First-principles data

Calculations on interstitial O2 in amorphous Ga-Zn-O (Ga:Zn = 1:1) (total charge 0, triplet O2 configuration, both O atoms without bonds to metal atoms) with r²SCAN (remark: a learned potential made the glass) yield a O-O bond length of 1.214 Å, a highest harmonic wavenumber of the defect's atoms, with the host held of 1511 cm-1 and a mean Bader charge of that O of -0.07 e. Calculations on interstitial O in amorphous In-Zn-O with an In/Zn atomic ratio of 1/1 (charge 0, as a peroxide ion, with O bonded to Zn at 1.97 Å, In at 2.33 Å, In at 2.40 Å, and O bonded to In at 2.17 Å, Zn at 2.35 Å, In at 2.38 Å) with r²SCAN (remark: a learned potential made the glass) yield a O-O bond length of 1.500 Å, a highest harmonic wavenumber of the defect's atoms, with the host held of 845 cm-1 and a mean Bader charge of that O of -0.72 e.